crystal & system & functional & remark & (+1/0) charge transition level above the a-Y$_{2}$O$_{3}$ VBM [eV] \\
\hline
O vacancy near the amorphous Y$_{2}$O$_{3}$/amorphous SiO$_{2}$ interface & z = 5.3 Å into a-Y$_{2}$O$_{3}$ (z = 0 at interface 1), bonding neighbors: 3 Y & HISS & one site in one model; the same calculation in HSE06 missed its lab check & 4.67 \\